DFT results

According to DFT-PBEsol, iron replacing carbon in 4H-SiC (4H polytype, charge +1 on a k C site, 1 unpaired electron, Fe moved off the lattice site to sit like an interstitial by a vacancy) (remark: from a small supercell, whose images affect the defect strongly) has a distance r(Fe–Si) to the 4th nearest Si (counting atoms neighbouring Fe or its site before relaxation) of 2.90 Å and a stretching constant k(Fe–Si) for the 4th nearest Si among atoms neighboring Fe or its starting site of -2.4 eV/Å².